First-principles data

At the PBEsol+DMFT level, MoS2Se2W (R3m) shows a largest lasting moment of a d shell in the paramagnet of 0.040 μB and a largest instantaneous moment of a d shell of 1.742 μB.

At the GGA-PBEsol level, H6Rb3Re (Fm-3m) shows a volume of 17 Å³ per atom.

According to vdW-DF, IrMn3RhSe8 (Cm) (under an applied pressure of 4 GPa) (remark: not the ground state) has a magnetic moment of 0.7 μB per atom.

According to HSEsol, CoNiTiZn (F-43m) has a volume of 12 Å³ per atom.

At the v2-sregTM level, Ba5Mn5O13 (P4/m) shows a density of states within about 0.4 eV of the Fermi level of 0.108 states/eV per atom, a spin polarisation near the Fermi level of 99.55 % and a largest spin moment on one atom of 3.500 μB.

At the PBEsol+DMFT level, Co3RuW2 (R-3m) shows a largest lasting moment of a d shell in the paramagnet of 0.418 μB, a largest instantaneous moment of a d shell of 1.530 μB and a mass enhancement of the quasiparticles of 1.468.

At the GGA-PBEsol level, Cd3Mg2O6Zn (P2/m) shows a formation energy of -1.6 eV per atom.

According to DFT-LDA, FeGeMn (Pmmn) ((001) in-plane biaxial strain of +0.8%) has a magnetic moment of 1.5 μB per atom.

At the MACE-MPA-0 (machine-learned potential) level, Cu7Ni2Sn3 (Imm2) shows a formation energy of 0.0 eV per atom.

At the GGA-PBEsol level, Ru4Pt3 (I4/mmm) shows a volume of 14 Å³ per atom.

According to r²SCAN, PbO (lead(II) oxide) (Pm-3m) has a density of 11.51 g/cm³, a mean distance to the nearest neighbour of 2.755 Å, a lattice constant a of 3.182 Å and a mean distance from the Pb site to its 8 nearest neighbours of 2.755 Å. In the lab, PbO (phase not stated) shows a density of 9.6 g/cm³.

At the PET-OMat-S (machine-learned potential) level, CGa2Nb6 (I4/mmm) shows an elastic constant C44 of 67.12 GPa, a Poisson's ratio (Hill average) of 0.361, a longitudinal speed of sound in a polycrystal of 5.520 km/s, a transverse speed of sound in a polycrystal of 2.576 km/s and an elastic Debye temperature of 338.4 K.

At the r²SCAN level, Mg3Y2Lu2Co2 (P2/m) shows a volume of 23 Å³ per atom.

According to GGA-PBEsol, ClLuO4Sb2 (P4/mmm) has a bulk modulus of 88 GPa.

At the LDA+SOC level, Ge2NpRh2 (I4/mmm) shows a magnetic moment of 0.7 μB per atom.

According to PET-OMat-S (machine-learned potential), As2Cu2GaHf2Si (P-4m2) has a formation energy of -0.5 eV per atom.